PW91 gives sodalite-type Ca4Al6O13 (remark: doubtful: it includes the strain energy of another functional's geometry) a heat of formation of -3.07 eV/atom.